crystal & symmetry & system & functional & remark & result \\
\hline
c-Si & - & Bi_Si–Si_i center, net spin 0 μB at charge +3 and 1 μB at charge +2 & HISS & one charge is never the lowest (negative U); the pair isn't bound at some charges; this method missed its lab check & E(+3/+2) - E_VBM 0.45 eV; E_CBM - E(+3/+2) 0.96 eV \\
triclinic ordered GeSe0.25S0.75 & P-1 & point defect Li_Ge, an ordered alloy, on the 2i site with 3 S neighbours at a mean 2.44 Å & HSE06 + a hydrogenic model with r2SCAN's band mass & not checked against measurements & E(0/−1) - E_VBM 0.04 eV; E_CBM - E(0/−1) 1.59 eV \\